Calculated properties

tetragonal Cu1 O1 (space group P4$_{2}$/mmc); WC; average DOS within approximately ±0.2 eV of the Fermi level: 0.545 states/eV per atom; ⟨v$_{F}$⟩: 3.017 10⁵ m/s
tetragonal ordered Zn$_{0.5}$Cd$_{0.5}$O (space group P$\bar{4}$m2); WC (remark: doubtful: it includes the strain energy of another functional's geometry); enthalpy of mixing ΔH$_{mix}$ from the F$\bar{4}$3m end members ZnO and CdO: 19.98 meV atom⁻¹